r²SCAN+rVV10 predicts that Tl2SnAs2Se6 (P-3) has a density of 6.15 g/cm³, an energy above the lowest-energy combination of other phases of -9 meV per atom and a cohesion energy of 3.11 eV atom⁻¹.
DFT (r2SCAN) gives trigonal C3 Ga1 Hf1 Nb3 (P3m1, trigonal) a density of 8.90 g/cm³, an energy above the lowest-energy combination of other phases of -17 meV per atom and a D(EF) of 0.09 per eV per atom.
r²SCAN+rVV10 predicts that RbThSe4 (Cmmm) has a density of 5.61 g/cm³, a cohesion energy of 4.37 eV atom⁻¹ and a D(EF) of 0.108 per eV per atom.
DFT (r2SCAN) gives TiTaB4 (P6/mmm) a density of 8.56 g/cm³, a cohesion energy of 7.16 eV atom⁻¹ and a D(EF) of 0.22 per eV per atom.